| Formula | Space group | System | Method | Result |
|---|---|---|---|---|
| cubic SrLaCdIn | F-43m | - | r2SCAN | ΔHf -0.50 eV atom⁻¹ |
| YTaO4 | C2/m | - | SOGGA11 | conduction-band effective mass 1.08 mₑ |
| tetragonal AuAg2Zn | I4/mmm | - | HSEsol | calculated band-gap energy 0.00 eV |
| orthorhombic ordered Al0.8Ga0.2Sb0.8As0.2 | Imm2 | - | evGW0@r²SCAN | calculated smallest direct gap 1.476 eV |
| γ′-Ni3Al | Pm-3m | -0.8% biaxial strain in the (001) plane | PBEsol | volume per atom 10.8 Å^3/atom |
| cubic TiCuAl6 | Fm-3m | - | LDA | electronic density of states near the Fermi level (within about 0.2 eV) 0.383 states/eV per atom |
| cubic NaSrAlH6 | F-43m | - | PET-MAD-S 1.6 (machine-learned potential) | ΔHf -0.36 eV atom⁻¹ |
| MgTiCuZn | F-43m | +3% biaxial strain in the (110) plane, other dimensions held | LDA | electronic density of states near the Fermi level (within about 0.2 eV) 0.540 states/eV per atom; ⟨vF⟩ 4.087 10⁵ m/s; ΔE vs. the undeformed cell 20.23 meV per atom; average in-plane stress (tensile positive) 6.799 GPa |